compound & system & functional & remark & result \\
\hline
amorphous In-Ga mixed oxide with a molar In-to-Ga ratio of 3:1 & O atom (bonded to 4 In; 3.27 Å from the defect) at an O vacancy holding two H (charge 0; as two H on metals; the missing O was bonded to 3 In; nearest metals In at 1.9 Å, In at 2.1 Å, In at 2.1 Å, In at 3.7 Å and In at 3.7 Å) & r²SCAN & such values missed their lab check; a learned potential made the glass & ¹⁷O quadrupolar coupling constant C_Q -0.89 MHz; quadrupole asymmetry parameter η 0.40 \\
m-HfO₂(001)/a-SiO₂ heterostructure & Si atom (bonded to 4 O at 1.58 to 1.81 Å; 2.2 Å from the defect's centre; 4.0 Å into the amorphous SiO2 from the interface) at an O vacancy (charge +2; 3.5 Å into the amorphous SiO2 from the interface) in a stack & HSE06 ΔSCF & atoms' shifts narrowly missed their lab check; one small model of the interface; includes a wider rearrangement of the stack; atoms move off their sites; the frozen core made Si's shifts 12% too large in test molecules; not converged with the cell's size & Si 2p core-electron binding energy shift (ΔCEBE), zeroed at the interior average of the amorphous SiO₂ film without the defect 1.61 eV \\